We ran transition-state theory on r2SCAN+rVV10 on the reaction Mo(C6H6)* + H2 → MoH(C6H6·H)* on amorphous Al2O3 with 7.2 OH per nm², carrying the product of Mo(C6H6)2 → Mo(C6H6)* + C6H6 (1.11 nm² cell, gas at 10 Pa) (remark: not checked against measurements; a lower path may exist; one patch of a glass that a learned potential made; the precursor's own reaction is doubtful; the product can fall back, so it assumes a further step that takes 1 s; the slab has a lower form; with estimated vibrations) and found that its log10 of the net rate per site in s⁻¹ at 150 °C, ignoring competing reactions is -13.0, its log10 of the net rate per site in s⁻¹ at 250 °C, ignoring competing reactions is -12.6, its log10 of the net rate per site in s⁻¹ at 350 °C, ignoring competing reactions is -12.4 and its log10 of the net rate per site in s⁻¹ at 450 °C, ignoring competing reactions is -12.3.

When the reaction IiPr → C9H15N2* + H* (by C-H scission, on the surface's metal atoms; IiPr = 1,3-diisopropylimidazol-2-ylidene) on bare TiN(100) (1.16 nm² cell, gas at 10 Pa) is calculated with transition-state theory on rev-vdW-DF2//r2SCAN+rVV10 (remark: this method missed its lab check on sticking probabilities; assumes that the H is carried off; crowded by its periodic images), the log10 of the net rate per site in s⁻¹ at 150 °C, ignoring competing reactions is -6.0, the log10 of the net rate per site in s⁻¹ at 250 °C, ignoring competing reactions is -2.6, the log10 of the net rate per site in s⁻¹ at 350 °C, ignoring competing reactions is -1.9 and the log10 of the net rate per site in s⁻¹ at 450 °C, ignoring competing reactions is -1.8.

When the reaction O-H* + Hf(MeCp)2Me(OMe) → O-Hf(MeCp)2Me* + MeOH (Hf(MeCp)2Me(OMe) = methoxo(methyl)bis(methylcyclopentadienyl)hafnium) at a full inhibitor layer of acetic acid (bound by AcOH + OH* → C2H3O2* + H2O; 6.7 per nm²), less one molecule per cell, on amorphous HfO2 film surface with an areal OH density of 6.7/nm² (1.19 nm² cell, gas at 10 Pa) is calculated with transition-state theory on rev-vdW-DF2//r2SCAN+rVV10 (remark: not checked against measurements; a surface atom is drawn up, over an unknown barrier; an unconfirmed saddle; one patch of a glass that a learned potential made; other bonds change too; with estimated vibrations), the log10 of the net rate per site in s⁻¹ at 150 °C, ignoring competing reactions is -15.0, the log10 of the net rate per site in s⁻¹ at 250 °C, ignoring competing reactions is -12.9 and the log10 of the net rate per site in s⁻¹ at 350 °C, ignoring competing reactions is -11.5.

We ran transition-state theory on rev-vdW-DF2//r2SCAN+rVV10 on the reaction O-[C4H12NSi]* + MoCl5 → O-MoCl4* + [C4H12NSi]Cl at a full inhibitor layer of bis(dimethylamino)dimethylsilane (bound by SiMe2(NMe2)2 + H* → SiC4H12N* + C2H7N; 2.1 per nm²) on amorphous SiO2 with 4.1 OH per nm² (1.45 nm² cell, gas at 10 Pa) (remark: not checked against measurements; one patch of a glass that a learned potential made; the slab has a lower form; with estimated vibrations) and found that its log10 of the net rate per site in s⁻¹ at 250 °C, ignoring competing reactions is -19.2, its log10 of the net rate per site in s⁻¹ at 400 °C, ignoring competing reactions is -15.2 and its log10 of the net rate per site in s⁻¹ at 550 °C, ignoring competing reactions is -12.6.

When the reaction [C2H5O]* + Ru(EtCp)2 → EtCp* + [C2H5O]Ru(EtCp) (Ru(EtCp)2 = bis(ethylcyclopentadienyl)ruthenium) at a full inhibitor layer of ethanol (bound by EtOH → C2H5O* + ½ H2; 4.7 per nm²) on clean Cu(111) (1.48 nm² cell, gas at 10 Pa) is calculated with transition-state theory on r2SCAN+rVV10 (remark: not checked against measurements; from a constrained structure, not a true saddle; with estimated vibrations), the log10 of the net rate per site in s⁻¹ at 150 °C, ignoring competing reactions is -23.1, the log10 of the net rate per site in s⁻¹ at 250 °C, ignoring competing reactions is -18.5 and the log10 of the net rate per site in s⁻¹ at 350 °C, ignoring competing reactions is -15.5.

When the reaction MoO2Cl2 → MoO2Cl2* (between the inhibitors) at a full inhibitor layer of bis(dimethylamino)dimethylsilane (bound by SiMe2(NMe2)2 → SiC6H17N2* + ½ H2; 1.9 per nm²) on bare Ru(0001) (1.57 nm² cell, gas at 10 Pa) is calculated with transition-state theory on optB88-vdW//r2SCAN+rVV10 (remark: not checked against measurements; from a constrained structure, not a true saddle; the adsorbed precursor is ionized, so this holds only at about one per cell; the inhibitors move aside, over an unknown barrier; the top may be a constrained point on the way into the layer; with estimated vibrations), the log10 of the net rate per site in s⁻¹ at 250 °C, ignoring competing reactions is 4.2, the log10 of the net rate per site in s⁻¹ at 400 °C, ignoring competing reactions is 3.6 and the log10 of the net rate per site in s⁻¹ at 550 °C, ignoring competing reactions is 0.7.

We ran transition-state theory on optB88-vdW//r2SCAN+rVV10 on the reaction Mo(cht)(CO)3 → Mo(cht)(CO)2* + CO* (Mo(cht)(CO)3 = tricarbonyl(cycloheptatriene)molybdenum) at a full inhibitor layer of butanethiol (bound by BuSH → C4H9S* + ½ H2; 5.9 per nm²) on clean Mo(110) (1.54 nm² cell, gas at 10 Pa) (remark: not checked against measurements; from a constrained structure, not a true saddle; the final products' energy is unknown; the inhibitors move aside, over an unknown barrier; the top may be a constrained point on the way into the layer; with estimated vibrations) and found that its log10 of the net rate per site in s⁻¹ at 150 °C, ignoring competing reactions is -72.6, its log10 of the net rate per site in s⁻¹ at 250 °C, ignoring competing reactions is -59.6 and its log10 of the net rate per site in s⁻¹ at 350 °C, ignoring competing reactions is -50.7.

We ran transition-state theory on ωB97M-V//r2SCAN+rVV10 on the reaction [C2H4S2]H* + MoO2Cl2 → [C2H4S2]MoO2Cl* + HCl at a full inhibitor layer of 1,2-ethanedithiol (bound by ethanedithiol + NH2* → C2H5S2* + NH3; 3.4 per nm²), less one molecule per cell, on amorphous Si3N4, surface groups: 4.3 NH2/nm² + 4.3 NH/nm² (1.16 nm² cell, gas at 10 Pa) (remark: not checked against measurements; its edge-sharing tetrahedra may be unusually reactive; one patch of a glass that a learned potential made; the reference layer relaxed to a lower form; the slab has a lower form; with estimated vibrations) and found that its log10 of the net rate per site in s⁻¹ at 250 °C, ignoring competing reactions is -2.9, its log10 of the net rate per site in s⁻¹ at 400 °C, ignoring competing reactions is -2.4 and its log10 of the net rate per site in s⁻¹ at 550 °C, ignoring competing reactions is -2.1.

We ran transition-state theory on optB88-vdW//r2SCAN+rVV10 on the reaction Hf(NMe2)4 → C8H23HfN4* + H* (by C-H scission; Hf(NMe2)4 = tetrakis(dimethylamido)hafnium) at a full inhibitor layer of chlorotrimethylsilane (bound by SiMe3Cl → SiC3H9* + Cl*; 2.0 per nm²) on clean W(110) (1.48 nm² cell, gas at 10 Pa) (remark: not checked against measurements; a product has no bond to the surface, and might desorb; assumes that the H is carried off; the inhibitors move aside, over an unknown barrier; with estimated vibrations) and found that its log10 of the net rate per site in s⁻¹ at 150 °C, ignoring competing reactions is -3.8, its log10 of the net rate per site in s⁻¹ at 250 °C, ignoring competing reactions is -4.4 and its log10 of the net rate per site in s⁻¹ at 350 °C, ignoring competing reactions is -4.7.

We ran transition-state theory on rev-vdW-DF2//r2SCAN+rVV10 on the reaction Mo(MeCp)(CO)2(NO) → Mo(MeCp)(CO)2* + NO* (Mo(MeCp)(CO)2(NO) = dicarbonyl(methylcyclopentadienyl)(nitrosyl)molybdenum) on clean Co(0001) (0.84 nm² cell, gas at 10 Pa) (remark: this method missed its lab check on sticking probabilities; a higher saddle may lie on the way; other bonds change too; the product can fall back, so it assumes a further step that takes 1 s; with estimated vibrations) and found that its log10 of the net rate per site in s⁻¹ at 150 °C, ignoring competing reactions is 3.1, its log10 of the net rate per site in s⁻¹ at 250 °C, ignoring competing reactions is 2.7, its log10 of the net rate per site in s⁻¹ at 350 °C, ignoring competing reactions is 2.4 and its log10 of the net rate per site in s⁻¹ at 450 °C, ignoring competing reactions is 2.2.

When the reaction O-H* + HfCl4 → O-HfCl3* + HCl at a full inhibitor layer of butanethiol (bound by BuSH + OH* → C4H9S* + H2O; 3.1 per nm²), less one molecule per cell, on amorphous Ta2O5 film surface with an areal OH density of 4.7/nm² (1.27 nm² cell, gas at 10 Pa) is calculated with transition-state theory on ωB97M-V//r2SCAN+rVV10 (remark: not checked against measurements; an unconfirmed saddle; one patch of a glass that a learned potential made; the separated products may be too high; the slab has a lower form; with estimated vibrations), the log10 of the net rate per site in s⁻¹ at 150 °C, ignoring competing reactions is 2.6, the log10 of the net rate per site in s⁻¹ at 250 °C, ignoring competing reactions is 4.0 and the log10 of the net rate per site in s⁻¹ at 350 °C, ignoring competing reactions is 4.1.

We ran transition-state theory on HSE06-D3(BJ)//r2SCAN+rVV10 on the reaction Ru(tmm)(CO)2* + H2 → RuH(CO)2(tmm·H)* (and then RuC6H8O2 leaves to the gas) on AlN(0001), with NH2 on three in four of the top Al atoms and NH3 on the rest, carrying the product of Ru(tmm)(CO)3 → Ru(tmm)(CO)2* + CO (1.00 nm² cell, gas at 10 Pa) (remark: not checked against measurements; an upper limit; the polar slab has an unscreened field; the precursor's own reaction is doubtful; the saddle may be that of another motion) and found that its log10 of the net rate per site in s⁻¹ at 150 °C, ignoring competing reactions is -5.6, its log10 of the net rate per site in s⁻¹ at 250 °C, ignoring competing reactions is -3.8, its log10 of the net rate per site in s⁻¹ at 350 °C, ignoring competing reactions is -2.5 and its log10 of the net rate per site in s⁻¹ at 450 °C, ignoring competing reactions is -1.6.

When the reaction O-[C6H11]* + HfCl4 → O-HfCl3* + [C6H11]Cl at a full inhibitor layer of 3-hexyne (bound by hexyne + H* → C6H11*; 2.7 per nm²), less one molecule per cell, on amorphous MoO3 with an OH density of 4.1 nm⁻², as a model of native Mo oxide (1.46 nm² cell, gas at 10 Pa) is calculated with transition-state theory on optB88-vdW//r2SCAN+rVV10 (remark: not checked against measurements; a structure isn't fully relaxed; from a constrained structure, not a true saddle; one patch of a glass that a learned potential made; with estimated vibrations), the log10 of the net rate per site in s⁻¹ at 150 °C, ignoring competing reactions is -10.3, the log10 of the net rate per site in s⁻¹ at 250 °C, ignoring competing reactions is -8.4 and the log10 of the net rate per site in s⁻¹ at 350 °C, ignoring competing reactions is -7.1.